Compound & Space group & System & Functional & Magnetic moment [μB/atom] \\
\hline
CdVF6 & Fm-3m & spins alternating (111) planes & r²SCAN & 0.0 \\